Crystal	Case	Theory	Remark	Result
Si0.5Ge0.5(100)-(2×1) with one Cl per dimer atom	etch step (*Si)2GeCl2 → the surface without it + GeCl2(g) (GeCl2 leaving; once the site has reacted with 1 Cl2), Ge site with initial d(Ge–Cl) = 2.14, 2.24 Å and d(Ge–Si) = 2.37, 2.46 Å, 1.22 nm² supercell	rev-vdW-DF2//r²SCAN+rVV10	r2SCAN+rVV10 missed its lab check on barriers; a lower path may exist; includes the strain of a crowded layer; one random arrangement of the alloy	activation barrier 1.21 eV; reverse barrier (from the adsorbed products) 0.87 eV
hexagonal SiC (4H, P6₃mc) containing 3.8×10²⁰ N atoms/cm³ in place of 0.781% of the C atoms	uncharged dopants in a regular array, each on a hexagonal site next to 4 silicon atoms, r2SCAN lattice as before doping, 3m symmetry at the dopant, SOC ignored	TASK on r²SCAN geometries	not checked against measurements; another form is close in energy, and other methods may prefer it	dopant scattering potential for electrons (rms matrix element times cell volume, between states 1.18 Å⁻¹ apart and 0.00 eV from the band edge) 37 eV Å³